Computed values

r²SCAN predicts that MgRh2In [Cmcm] (remark: doubtful: the cell and its end members may not have kept one structure) has an energy of mixing from Rh3In and Mg3In in the P63/mmc structure of -426.7 meV/atom.